Simulation summary

Calculations on the (1 0 0) face of SrPd2Al (Pmmn) (8.6 Å thin film) with HSE03 (remark: doubtful: it includes the strain energy of another functional's geometry) yield a γ_surf of 1.00 J m-2.